First-principles data

Compound  Space group  System  Functional  Remark  Result
zinc at the coincidence-lattice interface of molybdenum (110) with the titanium-terminated (111) face of TiN  -  one solute atom per 0.98 nm², matched at 14:13 surface cells, rotated by 0.8°, TiN strained by 0.2% and -2.7%  GGA-PBEsol  the same calculation in r2SCAN missed its lab check; an idealized interface, with no sites tried inside the TiN  Rice-Wang strengthening energy per solute atom (positive = strengthening, negative = embrittling), solute remaining on the TiN surface -0.41 eV
3C-SiC  F-43m  interstitial Si, 3C polytype, charge +3, spin 1/2, about C3v symmetry, nucleus: C with 5 Si at 1.82 to 2.02 Å, 1.82 Å from the atom with the most spin  r2SCAN on HSE06 geometries  the cell is far too small for this state; in a test radical the isotropic part was over 25% off the all-electron value  ¹³C Fermi contact term a 63.7 MHz; ¹³C anisotropic hyperfine parameter b (A∥ = a + 2b) 0.13 MHz
hydroxylated (110) face of rutile SnO$_{2}$ with 4.7 terminal OH and 4.7 bridging OH per nm²  -  reaction O-H* + GaCl3 → O-GaCl2* + HCl (first ligand exchange), 1.29 nm² cell  HSE06-D3(BJ)//r2SCAN+rVV10  r2SCAN+rVV10 missed its lab check on barriers; a lower path may exist; other bonds change too; sensitive to the slab's thickness  energy barrier measured from the adsorbed state 1.25 eV; E$_{a}$,overall incl. desorption (largest energy increase from any state to a later one) 1.46 eV
acetic acid adsorbed on amorphous Si3N4 with 4.3 F and 4.3 NH per nm²  -  coverage 0.86 per nm², intact  HSE06-D3//r2SCAN+rVV10  not checked against measurements; one small patch, and a learned potential made the glass; the surface is metastable, as it has a lower form; at best metastable, as a reacted form is lower in r2SCAN+rVV10  adsorption energy (negative if bound) -0.79 eV
reaction cyclo[C(CHCH2)CHCHCHCH]* → cyclo[C(CCH2)CHCHCHCH]* + H* on Ni-terminated δ-Ni2Si(100) (axes b < a < c) precovered with 15.3 Si per nm²  -  1.05 nm² cell  harmonic transition-state theory on rev-vdW-DF2  this method missed its lab check on clean surfaces' barriers; the surface itself rearranges; the barrier may be too high, as the path starts above the reactants' lowest state  log10 of the reverse rate constant in s⁻¹ at 300 °C, per site at unit coverages 2.2
alpha-quartz silicon dioxide  P3$_{2}$21, #154  $\mathrm{Ir_{i}}$ defect, charge +3, atom: O with 2 Si at 1.71 to 1.72 Å and 1 Ir at 2.14 Å, 2.1 Å from the defect  r²SCAN  -  ground-state Bader charge of O -1.45 e; defect-induced change in the Bader charge on oxygen 0.17 e
InGaZnO$_{4}$ (amorphous, low density, 5.53 g/cm³)  -  Ga atom (neighbours O at 1.83, 1.84 and 1.86 Å; H at 1.66 Å; nearest metal In at 3.02 Å; 1.66 Å from the defect) at an O vacancy holding one H (charge 0; as H on metal; the missing O was bonded to 2 In, 1 Ga and 1 Zn; nearest metals Ga at 1.8 Å, In at 2.0 Å, In at 2.5 Å, Zn at 2.6 Å and In at 3.2 Å)  LAK on r2SCAN geometries  not checked against measurements; a learned potential made the glass; the isotropic part lacks core polarization; this form is never the stable one in HSE06  isotropic hyperfine parameter for ⁶⁹Ga 189 MHz; smallest-magnitude principal component of the ⁶⁹Ga HFC tensor 175 MHz; principal ⁶⁹Ga hyperfine coupling constant of intermediate magnitude 176 MHz; principal value of A(⁶⁹Ga) with the largest magnitude 216 MHz
a free-standing (101) film of 6 cation layers cut from anatase (I41/amd) TiO2  -  2×1 cell, bare, doped with 1 Ta for Ti and 1 N for O per 39 Å² cell, dopants in the middle layers  one-shot HSE06 on r2SCAN+rVV10 orbitals and geometries  not checked against measurements; the k-mesh can miss a band edge  average ionization potential of the two surfaces 7.86 eV
(2×1)-reconstructed Si(100) surface with each dimer atom capped by one H  -  Cu atom (in C5HCuF6O2; bonded to 2 O, and to 3 Si of the surface) of the adsorbed product of the step Si-H* + Cu(hfac)2 → Si-Cu(hfac)* + Hhfac, coverage 0.85 per nm²  HSE06 ΔSCF on r2SCAN+rVV10 geometries  its lab check passed, but had no case like this; its calibration, in a metal, may not carry over; the product may have lower forms; less sure for a transition metal in a compound  Cu 2p3/2 BE (vs. E$_{vac}$ of the adsorbate-free surface, one-point calibration to experiment) 937.52 eV
polar orthorhombic (Pca21) HfO2 with La on 6.25% of the cation sites and compensating vacancies on 1.56% of the O sites  -  (111) film at 0% biaxial strain, one quasi-random Hf30La2O63 cell, uniform polarization reversal with oxygen crossing the cation planes, through Pbcm  r2SCAN+rVV10  -  mean displacement of the anion sublattice relative to the cation sublattice 0.696 Å; effective anion charge averaged over the switching path -2.04 e
stibnite Sb2S3  Pnma  Na on Sb's site, on the 4c site with 6 S neighbours at a mean 2.84 Å  HSE  -  trap level E$_{t}$ − E$_{v}$ (0/+2) 0.34 eV; trap depth E$_{c}$ − E$_{t}$ (0/+2) 1.50 eV
bare Al(111)  -  gain peak (mostly the antisymmetric C-H stretch of CH3 bonded to N; the 3rd highest in wavenumber of 5 such) in the infrared difference spectrum (after less before, reacting groups only, field normal to the surface, 20 cm-1 line width) of the step Hf(NMe2)4 → Hf(NMe2)3* + NMe2*, 1.1 nm² cell  r2SCAN+rVV10  not checked against measurements; the product may have lower forms  increase in infrared intensity per cell (equivalent single line of the same height) 22 km/mol
amorphous In-Ga-Zn-O (In:Ga:Zn = 2:1:2)  -  O atom (bonded to 1 In, 2 Ga and 1 Zn; 2.68 Å from the defect) at interstitial H (charge -1; as H on metal; nearest metals Zn at 1.7 Å, Zn at 1.8 Å, In at 3.0 Å, Ga at 3.0 Å and In at 3.2 Å)  r²SCAN  not checked against measurements; a learned potential made the glass; usually not the lowest form at this charge; without the cell's charged background, about 0.2 eV higher per unit of positive charge; with the core hole its sign may differ  initial-state O 1s core-level binding energy shift relative to the O average in the defect-free film 0.73 eV; initial-state O 1s core-level shift (CLS) from the same atom's binding energy in the pristine structure 0.18 eV
Ta(CH$_{3}$O)$_{4}$(NH$_{3}$)(ads) on nitrogen-terminated ε-TaN(10$\bar{1}$1)  -  -  rev-vdW-DF2  this method missed its lab check  formation energy relative to Ta(s), CH$_{4}$(g), H$_{2}$O(g), NH$_{3}$(g) and H$_{2}$(g) -3.47 eV
post-reaction complex of the gas-phase protolysis Zr(N(CH$_{3}$)$_{2}$)4 + HCl → Zr(N(CH$_{3}$)$_{2}$)3Cl + HN(CH$_{3}$)$_{2}$  -  singlet  PBE0-D3(BJ)//ωB97X-D3(BJ)  not checked against measurements  relative enthalpy ΔH at 298 K (isolated reactants taken as zero) -178.8 kJ mol⁻¹
Si(110)/SiO$_{2}$/HfO$_{2}$ stack  -  O atom (bonded to 3 Hf at 2.01 to 2.21 Å; 2.9 Å from the defect's centre; 2.9 Å into the amorphous HfO2 from the SiO2/HfO2 interface nearest the channel's upper face) at an O vacancy (charge 0; 3.5 Å into the amorphous HfO2 from the SiO2/HfO2 interface nearest the channel's upper face) in a stack  HSE06 ΔSCF  atoms' shifts narrowly missed their lab check; one small model of the interface; not converged with the cell's size  ΔE$_{B}$(O 1s) relative to the same atom in the defect-free system -0.16 eV
free monolayer of h-BN  -  one impact of a neutral 25 eV Ar atom, incident along the normal, on a line that passes 0.71 Å from B at the top and 0.73 Å from N at the top, slab at 0 K, at the moment of the greatest force on the projectile  r²SCAN  not checked against measurements; one trajectory, not a mean  P.E. w.r.t. the resting slab and a non-interacting projectile 11.91 eV
(110) surface of germanium with every outermost atom terminated by a single fluorine atom  -  etch step (*Ge)(*GeF)2GeF + HCl(g) → (*Ge)(*GeF)GeClF + *GeHF (HCl breaking the Ge-Ge chain bond), 1.36 nm² cell  HSE06-D3(BJ)//r2SCAN+rVV10  r2SCAN+rVV10 missed its lab check on barriers  activation energy E$_{a}$ with respect to the adsorbed reactant state 1.97 eV; E$_{TS}$ (relative to separated reactants) 1.69 eV; reverse activation energy 1.12 eV; effective activation energy E$_{a}$,eff (greatest rise from any state to any later state) 1.97 eV
amorphous In-Ga oxide (In:Ga = 2:1)  -  O atom (bonded to 1 In and 2 Ga; 2.61 Å from the defect) at interstitial H (charge -1; as a hydroxyl; nearest metals Ga at 2.3 Å, Ga at 2.4 Å, In at 2.6 Å, In at 2.8 Å and Ga at 3.0 Å)  r²SCAN  such values missed their lab check; a learned potential made the glass; it may ionize in a larger cell; metals trap two of the electrons, and in HSE06 such forms are almost never as stable as charge +1; includes a lasting rearrangement of the glass  ¹⁷O NMR quadrupolar coupling parameter C_Q 3.89 MHz; electric field gradient asymmetry parameter 0.53
nonpolar layered hexagonal Al$_{0.67}$Sc$_{0.33}$N with its layers held flat and silicon substituting for 8.33% of the cations and carbon for 8.33% of the anions  -  stress-free, one quasi-random Al28Sc16Si4C4N44 cell  GGA-PBEsol  not checked against measurements  energy relative to the wurtzite phase 100.5 meV per formula unit
HBr* → Br* + H* on the Si-terminated HfSi(210) surface (b < c < a setting)  -  -  RPBE//rev-vdW-DF2  the saddle is mainly another motion than the bond's breaking  forward barrier E$_{a}$,fwd, referenced to the adsorbed reactant 0.02 eV; E$_{TS}$ − E(gas-phase reactant) -0.16 eV
gas-phase ligand-exchange reaction NbI$_{5}$ + Al(CH$_{3}$)$_{2}$Cl → NbClI$_{4}$ + Al(CH$_{3}$)$_{2}$I  -  -  collision-limit rate theory on CCSD(T)//ωB97X-D3(BJ)  not checked against measurements; no saddle was found, and the real rate may be far lower; one step's saddle wasn't found in DFT  upper-bound log₁₀[k$_{∞}$(100 °C)/(cm³ molec⁻¹ s⁻¹)] -10.7; upper-bound log₁₀[k$_{∞}$(200 °C)/(cm³ molec⁻¹ s⁻¹)] -10.4; upper-bound log₁₀[k$_{∞}$(300 °C)/(cm³ molec⁻¹ s⁻¹)] -10.1; upper-bound log₁₀[k$_{∞}$(400 °C)/(cm³ molec⁻¹ s⁻¹)] -10.0
gas-phase MoOCl$_{4}$ + Ga(CH$_{3}$)$_{3}$ ligand-exchange product complex before dissociation into MoO(CH$_{3}$)Cl$_{3}$ and Ga(CH$_{3}$)$_{2}$Cl  -  singlet  ωB97X-D3(BJ)  -  Ga-Cl bond distance (bond that forms during the reaction) 2.32 Å; gallium-chlorine bond order from Mayer analysis for the bond that the reaction forms 0.57
near-interface V_O, monoclinic ZrO$_{2}$(001) on amorphous SiO$_{2}$  -  1.8 Å into the monoclinic ZrO2 from interface 2, at a site bonded to 3 Zr  HSE  one site in one model; this method missed its lab check  Hubbard U of the defect level, U_eff, with q = 0 as the middle charge state 1.04 eV; Hubbard U of the defect level, U_eff, with q = -1 as the middle charge state 0.10 eV